Simulation summary

Sr2FeOsO6 in P4/mmm / PBE / volume: 12.4 Å³ per atom